DFT results

Al5P3As2(100) surface in C2, 13.2 Å film by DFT (LDA) (remark: doubtful: it includes the strain energy of another functional's geometry) → surface energy 1.6 J/m2
TaSn2S3Te3 in Cm by r2SCAN+D3(BJ) → formation energy -0.4 eV/atom
HfRuPtSi2 in I-4m2 by DFT-r2SCAN → volume 15 Å³/atom
BeCd3S4 in I-42m by HSEsol → theoretical band gap 2.6 eV
HfZrSe2Te2 in Pm, neutral Se-on-Te antisite (site 1 of 4), 24-atom cell by HSE06+D3(BJ) → density of states within about 0.4 eV of the Fermi level 0.079 states/eV per atom
MoCo3Al2 intermetallic in P4/mmm, (101) surface plane, 13.1 Å film by DFT-r2SCAN → density of states within about 0.2 eV of the Fermi level 0.543 states/eV per atom
Nb2W3Mo4 intermetallic in P-3m1 by r2SCAN+SOC → density of states within about 0.2 eV of the Fermi level 0.428 states/eV per atom
scandium gallium aluminum arsenide (Sc3Ga4AlAs8) in Pm by DFT (LDA) (remark: doubtful: it includes the strain energy of another functional's geometry) → formation energy -0.4 eV/atom